Calculated properties

atom of sulfur in place of titanium at the coherent boundary between the (001) face of C54 TiSi₂ and the O-terminated (0001) face of α-quartz SiO₂, one solute per 0.59 nm² of interface, 1:1 surface-cell match, rotation angle 0.1°, SiO₂ under -2.9% and -3.4% in-plane strain, a shortest, c longest
functional: r²SCAN
remark: not checked against measurements; an idealized interface, with no sites tried inside the SiO2; a lower, rearranged form isn't counted; the fracture surfaces are metastable; the host has moments that may be an artifact; the conductor would break within itself first; the bare oxygen-rich face may have a lower form
ΔE_FS of a substitutional solute, bulk TiSi₂ site to TiSi₂ fracture surface (negative if bound): -6.36 eV

S substituting for Si at the metastable form of the coincidence interface of C54 TiSi2(001) with N-terminated TiN(111), one solute atom per 1.38 nm², matched at 7:19 surface cells, rotated by 4.2°, TiN strained by -3.1% and -3.6%, with a the shortest axis and c the longest
functional: r²SCAN
remark: not checked against measurements; an idealized interface, with no sites tried inside the TiN; the clean interface may be only metastable; the host has moments that may be an artifact; the conductor would break within itself first; the fracture surfaces are metastable
ΔE_FS of a substitutional solute, bulk TiSi₂ site to TiSi₂ fracture surface (negative if bound): -3.17 eV

Cl substituting for Si at the coincidence interface of C54 TiSi2(001) with Ru(0001), 1 solute atom per 0.79 nm², 1:3 surface cell match, 29.9° rotation, Ru strained by 2% and 1.4%, a < b < c setting
functional: r²SCAN
remark: not checked against measurements; an idealized interface, with no sites tried inside the Ru; a lower, rearranged form isn't counted; the conductor would break within itself first
ΔE_FS of a substitutional solute, bulk TiSi₂ site to TiSi₂ fracture surface (negative if bound): -2.92 eV

S substituting for Si at the coincidence interface of C54 TiSi2(001) with Ta-terminated WC-type TaN(0001), one solute per 1.38 nm² of interface, 7:19 surface-cell match, rotation angle 4.2°, TaN under -1.2% and -1.8% in-plane strain, a shortest, c longest
functional: r²SCAN
remark: not checked against measurements; an idealized interface, with no sites tried inside the TaN; the host has moments that may be an artifact; the conductor would break within itself first
ΔE_seg (substitutional site in bulk TiSi₂ → TaN fracture surface, < 0 if bound): -3.24 eV

Cl substituting for Si at the coincidence interface of C54 TiSi2(001) with Si-terminated 3C-SiC(111), one solute per 0.59 nm² of interface, 3:7 surface-cell match, rotation angle 10.7°, SiC under 1.6% and 1% in-plane strain, a shortest, c longest
functional: r²SCAN
remark: not checked against measurements; an idealized interface, with no sites tried inside the SiC
ΔE_FS of a substitutional solute, bulk TiSi₂ site to TiSi₂ fracture surface (negative if bound): -3.56 eV

S substituting for Si at the coincidence interface of C54 TiSi2(001) with bcc Ta(110), 1 solute atom per 1.18 nm², 6:15 surface cell match, 10.7° rotation, Ta strained by 1.6% and 0.2%, a < b < c setting
functional: r²SCAN
remark: not checked against measurements; an idealized interface, with no sites tried inside the Ta; the conductor would break within itself first
ΔE_FS of a substitutional solute, bulk TiSi₂ site to TiSi₂ fracture surface (negative if bound): -1.75 eV